Computed values

interstitial H near the interface of SiO2 on relaxed Si0.25Ge0.75(001), on the a-SiO2 side, 1.2 Å from interface 2, bonds: 1 Ge at charge +1, 1 Si at charge -1 by TASK (remark: one site in one model; its rebonding leaves an atom further out short of a bond; its depth differs with its charge; the same calculation in HSE06 missed its lab check) → trap energy ET − EV for the +1/-1 transition, with respect to the Si0.25Ge0.75 valence band 0.00 eV